Simulation summary

| formula | space group | case | theory | result |
|---|---|---|---|---|
| CaWO4·2H2O | C2/c | - | HSE06 | theoretical electronic band gap 6.74 eV |
| SnLa4SbSe2 | P2/m | - | r2SCAN+rVV10 | ρλ figure of merit along the worst transport axis 33.2 ×10⁻¹⁶ Ω m² |
| CaHI2 | C2/m | - | r2SCAN shifted to the HSE06 gap + SOC | index of refraction at 589 nm approximately perpendicular to the bc-plane 1.88; refractive index n along [010] at λ = 589 nm 1.92; refractive index at 7° from [001] at a wavelength of 589 nm 1.93 |
| Bi2In3Ba | C2/m | - | r2SCAN+rVV10 | elastic tensor component C11 52.8 GPa; elastic tensor component C12 16.2 GPa; elastic tensor component C13 23.1 GPa; elastic tensor component C22 61.8 GPa; elastic tensor component C23 24.3 GPa; elastic tensor component C33 47.4 GPa |
| IrRuCo | Imm2 | - | r2SCAN | R(450 nm) 73 %; R(550 nm) 73 %; R(633 nm) 72 %; R(650 nm) 72 % |
| TmDy2Na3Te6 | C2/m | - | r2SCAN+rVV10 | Tm–Te nearest-neighbor distance 3.05 Å; Dy–Te nearest-neighbor distance 3.07 Å; Na–Te nearest-neighbor distance 3.20 Å |
| Nd2H2I3Br | P3m1 | - | r2SCAN+rVV10 | mh (∥ ab) 1.4 m_0; hole effective mass along the c axis 1.8 m_0 |
| Ti7AlN8 | Fm-3m | - | r2SCAN | formation energy from the elements -1.83 eV/atom |
| Ba4Cu3SnO9 | Pm-3n | - | r2SCAN+U | theoretical direct band gap 1.24 eV; theoretical band-gap energy (incl. SOC) 0.93 eV |
| VRhSe4 | P-1 | - | r2SCAN+rVV10 | μ_0M_s 0.076 T; spin polarization at the Fermi level 20 % |
| OsPaCsO6 | Imma | - | r2SCAN | magnetization M 0.00 μ_B/atom |
| Ni2ZrScSb2 | I-42d | recoil-free γ-ray resonance absorption by antimony-121 | r2SCAN | Sb Mössbauer isomer shift with respect to InSb 2.64 mm/s; Sb Mössbauer quadrupole coupling constant e²qQ 0.29 mm/s; zz component of the Sb electric-field-gradient tensor in its principal axis system -0.67 ×10²¹ V/m²; Sb quadrupolar asymmetry parameter ηQ 0.40 |